{"compound": "Fe7Ir", "space_group": "P-6m2", "method": "DFT (r2SCAN)", "magnetic moment per atom [Bohr magnetons per atom]": 2.55}
{"compound": "tetragonal MgZnSe2", "space_group": "P-4m2", "method": "r2SCAN+rVV10", "magnetic moment per atom [Bohr magnetons per atom]": 0.00}
{"compound": "monoclinic Be15FeO16", "space_group": "Cm", "method": "PBE0", "remark": "the magnetic order is undecided", "magnetic moment per atom [Bohr magnetons per atom]": 0.12}
{"compound": "tetragonal Cu6SnWS8", "space_group": "P-4m2", "method": "DFT (r2SCAN)", "magnetic moment per atom [Bohr magnetons per atom]": 0.00}